r2SCAN run on Na2Mn2TaSe6 [C2/m] finished: average volume per atom = 24 Å3/atom
r2SCAN+U+rVV10 run on InVBr4 [No. 12] finished: plasma frequency = 0.30 eV, root-mean-square Fermi velocity = 1.25 ×10⁵ m/s, ρ_0λ product = 785 ×10⁻¹⁶ Ω m², plasma frequency along the direction where it is lowest = 0.14 eV, Drude plasma energy (maximum over directions) = 0.42 eV, product of resistivity and electron mean free path along the most favourable axis = 459 ×10⁻¹⁶ Ω m²
r2SCAN run on TiFeAs [No. 129] finished: calculated band-gap energy = 0.0 eV
r2SCAN run on NdFeSi [P4/nmm] finished: volume-normalized absorption cross section of a small nanosphere in water (400–700 nm) = 18 μm²/μm³, volume-normalized absorption cross section of a small nanosphere in water (700–1350 nm) = 6.9 μm²/μm³
r2SCAN+rVV10 run on SrCdGeSe4 [No. 40] finished: ΔE_f = -1.1 eV/atom
r2SCAN+SOC run on C13H21ClO4 [P-1] finished: valence-band spin-splitting energy = 0.00 meV, valence-band spin-splitting constant = 0.00 eV Å, spin-orbit-induced spin splitting in the conduction band = 0.00 meV, coefficient α of the linear-in-k spin splitting in the conduction band = 0.00 eV Å
r2SCAN run on Fe4RuRh15 [No. 123], Mössbauer signal from 99Ru nuclei finished: Ru IS vs. Ru metal = -0.08 mm/s, quadrupole coupling eQV_zz at the Ru site = -0.04 mm/s
r2SCAN run on ScHfN2 [No. 194] finished: zz component of the Sc electric-field-gradient tensor in its principal axis system = -0.99 ×10²¹ V/m², Sc-site field-gradient asymmetry parameter = 0.00, Sc quadrupolar coupling constant C_Q (absolute value) = 5.28 MHz, max. NQR freq. (Sc) = 1.13 MHz, zz component of the Hf electric-field-gradient tensor in its principal axis system = 1.70 ×10²¹ V/m², Hf-site field-gradient asymmetry parameter = 0.00
r2SCAN run on Fr2RbGaF6 [No. 225] finished: average volume per atom = 20 Å3/atom
r2SCAN run on Ba2Hg(BO3)2 [No. 12] finished: average volume per atom = 14 Å3/atom
r2SCAN+rVV10 run on Y5AlBi2 [No. 62] finished: DOS at the Fermi level = 0.47 per eV per atom
r2SCAN+rVV10 run on C10H18N2O2 [No. 2] finished: mean atoms-in-molecules (AIM) charge on C = 0.14 e, mean atoms-in-molecules (AIM) charge on H = 0.09 e, mean atoms-in-molecules (AIM) charge on O = -0.79 e, mean atoms-in-molecules (AIM) charge on N = -0.73 e
r2SCAN run on Y6CoZn5 [No. 71] finished: plasma frequency = 3.20 eV, root-mean-square Fermi velocity = 3.56 ×10⁵ m/s, ρ_0λ product = 18.6 ×10⁻¹⁶ Ω m², plasma frequency along the direction where it is lowest = 3.08 eV, Drude plasma energy (maximum over directions) = 3.33 eV, product of resistivity and electron mean free path along the most favourable axis = 16.8 ×10⁻¹⁶ Ω m²
r2SCAN+rVV10 run on NaAg4Br6 [No. 38] finished: 4d-projected electron count per Ag site in the occupied bands = 9.8, centroid of the occupied Ag 4d PDOS (E_F = 0) = -2.83 eV, 4p-projected electron count per Br site in the occupied bands = 5.5, centroid of the occupied Br 4p PDOS (E_F = 0) = -2.66 eV
r2SCAN run on YBiRu2O7 [No. 74] finished: bulk-to-shear modulus ratio = 2.15, speed of longitudinal sound waves = 6.35 km s⁻¹, transverse speed of sound = 3.41 km s⁻¹, average sound velocity = 3.80 km s⁻¹, Debye temperature T_D = 492 K, theoretical minimum κ_L = 1.4 W/(m K)
r2SCAN+U run on AgNiPd2O6 [No. 12] finished: mean atoms-in-molecules (AIM) charge on Ag = 0.83 e, mean atoms-in-molecules (AIM) charge on Ni = 1.43 e, mean atoms-in-molecules (AIM) charge on Pd = 1.46 e, mean atoms-in-molecules (AIM) charge on O = -0.86 e
r2SCAN run on Ca2LaNi4Al2 [No. 12] finished: ε_2^inter(3 eV) = 9.4, ε_2^inter(5 eV) = 3.8
r2SCAN+U run on Cu2MnCr3O8 [No. 166] finished: bare intraband plasma frequency ħω_p = 0.41 eV, unscreened plasma energy (minimum over polarisation directions) = 0.34 eV, first (lowest) plasmon energy = 9.91 eV, absorptance averaged over the solar spectrum in the opaque limit = 79 %, daylight transmission at 10 nm thickness = 73 %, width of the hyperbolic region = 0.00 eV
r2SCAN run on Cu2FeSiS4 [No. 121] finished: bulk-to-shear modulus ratio = 2.49, speed of longitudinal sound waves = 5.81 km s⁻¹, transverse speed of sound = 2.97 km s⁻¹, average sound velocity = 3.33 km s⁻¹, Debye temperature T_D = 380 K, theoretical minimum κ_L = 0.96 W/(m K)
r2SCAN+U run on Mn2V4O9 [No. 15] finished: magnetic moment per atom = 1.1 μB/atom
r2SCAN+U+rVV10 run on KTl2CrBr6 [No. 148] finished: VB effective density of states at 300 K = 2.4e+19 cm⁻³, E(VB) − E(VB−1) in the spin channel of the valence-band maximum = 0.25 eV, energy separation between the spin-up and spin-down valence-band maxima = 0.23 eV
r2SCAN run on Sc2AlB6 [P6/mmm] finished: zz component of the Sc electric-field-gradient tensor in its principal axis system = 0.77 ×10²¹ V/m², Sc-site field-gradient asymmetry parameter = 0.00, Sc quadrupolar coupling constant C_Q (absolute value) = 4.09 MHz, max. NQR freq. (Sc) = 0.876 MHz, zz component of the Al electric-field-gradient tensor in its principal axis system = 0.94 ×10²¹ V/m², Al-site field-gradient asymmetry parameter = 0.00
r2SCAN run on Ag2InGa2 [No. 194] finished: ε_2^inter(3 eV) = 6.4, ε_2^inter(5 eV) = 2.7
r2SCAN+rVV10 shifted to the HSE06 gap run on AlNSBr3 [P21/c] finished: zero-frequency electronic refractive index = 1.96, ε_∞ = 3.83, refractive index at a wavelength of 589 nm = 2.07, optical anisotropy Δn in the long-wavelength limit = 0.243, Δn(589 nm) = 0.344, E_onset (direct absorption, α = 1/μm) = 2.76 eV
r2SCAN+U run on RbMn2PuBr8 [No. 147] finished: first-neighbor distance r(Mn–Br) = 2.43 Å, first-neighbor distance r(Pu–Br) = 2.89 Å, first-neighbor distance r(Rb–Br) = 4.00 Å
r2SCAN run on KTlSb2O4 [C2] finished: calculated smallest same-k valence-to-conduction gap with SOC = 2.39 eV
r2SCAN+rVV10 shifted to the HSE06 gap run on C8H9N3O2 [No. 2] finished: index of refraction at 589 nm along a principal axis tilted 28° from a = 1.52, refractive index at 589 nm approximately along c* = 1.89, refractive index at 589 nm in a direction 17° from the b axis = 2.05
r2SCAN shifted to the HSE06 gap run on CaMg5As4 [No. 164] finished: zero-frequency electronic refractive index = 2.91, ε_∞ = 8.44, refractive index at a wavelength of 589 nm = 3.33, optical anisotropy Δn in the long-wavelength limit = 0.093, Δn(589 nm) = 0.234, E_onset (direct absorption, α = 1/μm) = 2.27 eV
r2SCAN run on NaBa2AmO6 [No. 225] finished: ΔE_f = -2.5 eV/atom
r2SCAN run on LuBiO3 [No. 161] finished: 6p-projected electron count per Bi site in the occupied bands = 1.4, occupied Bi 6p band center relative to the valence band maximum = -3.36 eV, 2p-projected electron count per O site in the occupied bands = 5.0, occupied O 2p band center relative to the valence band maximum = -2.18 eV
r2SCAN run on NiRuZnAl [No. 47] finished: N_3d(E_F) of Ni in states/(eV·Ni atom) = 0.38, N_4d(E_F) of Ru in states/(eV·Ru atom) = 0.94, N_3d(E_F) of Zn in states/(eV·Zn atom) = 0.044, N_3p(E_F) of Al in states/(eV·Al atom) = 0.14
r2SCAN run on Lu2FeB6 [Pbam] finished: reflectivity at 450 nm = 44 %, reflectivity at 550 nm = 45 %, reflectivity at 633 nm = 49 %, reflectivity at 650 nm = 49 %